Calculated properties

Task: estimate the HSEsol result for Na6Si2O7 (space group P2/c) (on the lattice of Ag6Si2O7).
Answer: calculated bandgap 4.69 eV

Task: estimate the MS-PBEl result for Fe3MnNiPd3 (space group Pmm2, no. 25) (at 8 GPa).
Answer: calculated bandgap 0.00 eV